Computed values

According to LDA, WMoCo2 in P4/mmm has a density of states within about 0.2 eV of the Fermi level of 0.637 states/eV per atom and a mean Fermi velocity of 4.889 10⁵ m/s.

At the r2SCAN level, the gold tantalum sulfide AuTaS3 in Cmcm, no. 63 (at 4 GPa) shows a density of states within about 0.2 eV of the Fermi level of 0.035 states/eV per atom.

According to LDA, Co7Al intermetallic in Fm-3m, no. 225 (-0.8% biaxial strain in the (001) plane) has a density of states within about 0.2 eV of the Fermi level of 1.473 states/eV per atom, a spin polarisation near the Fermi level of -56.25 % and a largest spin moment on one atom of 1.372 μB.

At the LDA level, MnFe3Al2 intermetallic in Cmmm, no. 65 (at 8 GPa) shows a density of states within about 0.2 eV of the Fermi level of 0.969 states/eV per atom, a spin polarisation near the Fermi level of 40.02 % and a largest spin moment on one atom of 1.271 μB.

According to r2SCAN, FeCo3Ni4 in Immm (on the lattice of FePt3Ni4) has a density of states within about 0.2 eV of the Fermi level of 0.945 states/eV per atom, a spin polarisation near the Fermi level of -68.18 % and a largest spin moment on one atom of 3.144 μB.

At the HSE06 level, Y4BiSb3 in Cmmm (at 4 GPa) shows a density of states within about 0.2 eV of the Fermi level of 0.094 states/eV per atom.

According to PBEsol, WCo4 in I4/m has a density of states within about 0.2 eV of the Fermi level of 1.252 states/eV per atom, a spin polarisation near the Fermi level of -21.01 % and a largest spin moment on one atom of 0.938 μB.

At the HSE06 level, ZrNbSi2P2 in P4mm, no. 99 shows a density of states within about 0.2 eV of the Fermi level of 0.172 states/eV per atom.

At the r2SCAN level, MoReS3Se in P3m1 (remark: doubtful: the average over energy may be far from the value at the Fermi level itself, and can even change the other way) shows a density of states within about 0.2 eV of the Fermi level of 0.384 states/eV per atom.

At the PBEsol level, NaNdO2 in R-3m (at 9 GPa) shows a density of states within about 0.2 eV of the Fermi level of 1.050 states/eV per atom, a mean Fermi velocity of 0.694 10⁵ m/s, a spin polarisation near the Fermi level of 100 % and a largest spin moment on one atom of 2.829 μB.

At the LDA (VWN) level, Nb3TaRu4 in P4/mmm shows a density of states within about 0.2 eV of the Fermi level of 0.901 states/eV per atom.

According to OFR2, the strontium calcium platinum antimonide SrCaPt4Sb4 in P4mm, no. 99 has a density of states within about 0.2 eV of the Fermi level of 0.501 states/eV per atom.

According to r2SCAN, LiCo2SbSe4 in I-42m, no. 121 has a density of states within about 0.2 eV of the Fermi level of 0.830 states/eV per atom.

According to mBEEF, TaSnS2Se2 in P-3m1 has a density of states within about 0.2 eV of the Fermi level of 0.373 states/eV per atom.

At the v2-sregTM level, the vanadium ruthenium molybdenum nitride VRu2MoN4 in P3m1, no. 156 shows a density of states within about 0.2 eV of the Fermi level of 0.671 states/eV per atom.

According to EV93, the scandium tin hydride ScSnH5 in Immm, no. 71 has a density of states within about 0.2 eV of the Fermi level of 0.125 states/eV per atom.

At the MS0 level, the niobium molybdenum aluminum carbide NbMoAlC in P-3m1, no. 164 shows a density of states within about 0.2 eV of the Fermi level of 0.369 states/eV per atom.

At the PBEsol level, Pd6CoIn2 intermetallic in C2/m, no. 12 (on the lattice of Pd6AuIn2) shows a density of states within about 0.2 eV of the Fermi level of 0.994 states/eV per atom, a spin polarisation near the Fermi level of -58.62 % and a largest spin moment on one atom of 1.927 μB.

According to PBEsol, CoCuIn intermetallic in I4mm, no. 107 has a density of states within about 0.2 eV of the Fermi level of 0.688 states/eV per atom, a mean Fermi velocity of 2.910 10⁵ m/s, a shear modulus (Hill average) of 47.91 GPa, a Young's modulus (Hill average) of 129.9 GPa, an elastic constant C11 of 179.6 GPa and an elastic constant C12 of 134.0 GPa.

At the HSE06 level, V6WFe intermetallic in Amm2, no. 38 shows a density of states within about 0.2 eV of the Fermi level of 0.851 states/eV per atom.

At the r2SCAN level, IrGa intermetallic in R-3m, no. 166 shows a density of states within about 0.2 eV of the Fermi level of 0.581 states/eV per atom, a mean Fermi velocity of 6.552 10⁵ m/s and an energy relative to the Pnma structure of 55.76 meV/atom.

According to PBEsol, the lanthanum samarium nitride LaSm3N4 in Pm-3m, no. 221 (-1.2% uniaxial strain along [110]) (remark: doubtful: the average over energy may be far from the value at the Fermi level itself, and can even change the other way) has a density of states within about 0.2 eV of the Fermi level of 2.475 states/eV per atom.

According to BEEF-vdW, Ir3AlCu2 intermetallic in P4mm, no. 99 has a density of states within about 0.2 eV of the Fermi level of 0.821 states/eV per atom.

At the WC level, Cu2NiSn intermetallic in P4/mmm, no. 123 shows a density of states within about 0.2 eV of the Fermi level of 0.440 states/eV per atom and a mean Fermi velocity of 7.063 10⁵ m/s.

At the PBEsol level, LaZnGa3 intermetallic in I-4m2, no. 119 (+5.4% shear strain between [100] and [001]) shows a density of states within about 0.2 eV of the Fermi level of 0.257 states/eV per atom, an energy relative to the unstrained cell of 5.204 meV/atom and a shear stress of 2.184 GPa.

According to SOGGA11, Zr4Ti2TaBi in Amm2 has a density of states within about 0.2 eV of the Fermi level of 1.201 states/eV per atom.

According to HSE06, Au3BiTe4 in I4/mmm (remark: doubtful) has a density of states within about 0.2 eV of the Fermi level of 0.441 states/eV per atom.

At the MS1 level, Ni2CuSn in Pmmn shows a density of states within about 0.2 eV of the Fermi level of 0.461 states/eV per atom and an energy relative to the Fm-3m structure of -13.24 meV/atom.

At the HSE06 level, Co2NiSi2 in R3m shows a density of states within about 0.2 eV of the Fermi level of 0.336 states/eV per atom.

At the PBEsol level, Zr6CuSn intermetallic in Pm-3, no. 200 shows a density of states within about 0.2 eV of the Fermi level of 0.680 states/eV per atom.

According to r2SCAN, DyCu2Pb2 intermetallic in I4/mmm, no. 139 (remark: doubtful: the cells may be in different spin or electronic states, so their differences needn't come from the stated change) has a density of states within about 0.2 eV of the Fermi level of 1.233 states/eV per atom and a spin polarisation near the Fermi level of -77.97 %.

According to LDA, the strontium zinc silicide Sr3Zn4Si2 in C2/m, no. 12 (at 6 GPa) has a density of states within about 0.2 eV of the Fermi level of 0.421 states/eV per atom.